Calculations on the complex formed by Sc incorporated on the Hf sublattice and Ta incorporated on the Hf sublattice in m-hafnium dioxide (charge -1, spin 1/2, about C1 symmetry, nucleus: Hf with 7 O at 2.04 to 2.24 Å, 3.42 Å from the atom with the most spin) with PBEsol on HSE06 geometries yield a net spin on the atom (in its Voronoi cell) of 0.013 electrons.